Calculated properties

According to r2SCAN+rVV10, orthorhombic Bi3In3Sr2 [Pmmm, No. 47] has an ε2^inter(3 eV) of 7.4 and an ε2^inter(5 eV) of 4.5. At the r2SCAN meta-GGA level, Pd7Bi2SbAs2 [I4/mmm] shows an ε2^inter(3 eV) of 8.1 and an ε2^inter(5 eV) of 5.7. According to r2SCAN meta-GGA, hexagonal Cu2PdMg3Y3 [P-62m, No. 189] has an ε2^inter(0.5 eV) of 101, an ε2^inter(0.75 eV) of 51, an ε2^inter(1 eV) of 32, an ε2^inter(1.25 eV) of 17, an ε2^inter(1.5 eV) of 15 and an ε2^inter(2 eV) of 17. According to r2SCAN meta-GGA, orthorhombic AuNiLa2 [Pmn21, No. 31] has an ε2^inter(0.5 eV) of 62, an ε2^inter(0.75 eV) of 48, an ε2^inter(1 eV) of 40, an ε2^inter(1.25 eV) of 31, an ε2^inter(1.5 eV) of 24 and an ε2^inter(2 eV) of 18. At the r2SCAN meta-GGA level, NiV2S4 [Fd-3m] shows an ε2^inter(0.5 eV) of 41, an ε2^inter(0.75 eV) of 17, an ε2^inter(1 eV) of 12, an ε2^inter(1.25 eV) of 11, an ε2^inter(1.5 eV) of 7.0 and an ε2^inter(2 eV) of 9.1. At the r2SCAN meta-GGA level, V4AlSn [Cmmm] shows an ε2^inter(3 eV) of 24 and an ε2^inter(5 eV) of 8.8. According to r2SCAN meta-GGA, monoclinic Y4CNSe2 [P2/m, No. 10] has an ε2^inter(0.5 eV) of 0.84, an ε2^inter(0.75 eV) of 0.23, an ε2^inter(1 eV) of 0.11, an ε2^inter(1.25 eV) of 0.08, an ε2^inter(1.5 eV) of 0.36 and an ε2^inter(2 eV) of 3.5. At the r2SCAN meta-GGA level, monoclinic CuPd3S [P21, No. 4] shows an ε2^inter(0.5 eV) of 57, an ε2^inter(0.75 eV) of 55, an ε2^inter(1 eV) of 47, an ε2^inter(1.25 eV) of 35, an ε2^inter(1.5 eV) of 28 and an ε2^inter(2 eV) of 20. At the r2SCAN meta-GGA level, LaScPt2Cu [I-4m2] shows an ε2^inter(3 eV) of 12 and an ε2^inter(5 eV) of 7.9. At the r2SCAN meta-GGA level, TiSnS2 [P63/mmc] shows an ε2^inter(3 eV) of 8.5 and an ε2^inter(5 eV) of 10. At the r2SCAN meta-GGA level, tetragonal Ni9FeV2 [P4/mmm, No. 123] shows an ε2^inter(3 eV) of 19 and an ε2^inter(5 eV) of 6.3. At the r2SCAN meta-GGA level, orthorhombic ZnAuNbTi [Pmmm, No. 47] shows an ε2^inter(0.5 eV) of 94, an ε2^inter(0.75 eV) of 60, an ε2^inter(1 eV) of 37, an ε2^inter(1.25 eV) of 23, an ε2^inter(1.5 eV) of 18 and an ε2^inter(2 eV) of 15. At the r2SCAN meta-GGA level, tetragonal SnZrRh2 [I4/mmm, No. 139] shows an ε2^inter(3 eV) of 16 and an ε2^inter(5 eV) of 14. At the r2SCAN meta-GGA level, CaPd2Ag10 [Fmmm] shows an ε2^inter(0.5 eV) of 91, an ε2^inter(0.75 eV) of 51, an ε2^inter(1 eV) of 22, an ε2^inter(1.25 eV) of 13, an ε2^inter(1.5 eV) of 11 and an ε2^inter(2 eV) of 7.2. According to r2SCAN meta-GGA, orthorhombic Al5Ni6Ti [Immm, No. 71] has an ε2^inter(3 eV) of 11 and an ε2^inter(5 eV) of 9.2. At the r2SCAN meta-GGA level, LaYRh2Ge4 [Immm] shows an ε2^inter(3 eV) of 13 and an ε2^inter(5 eV) of 11.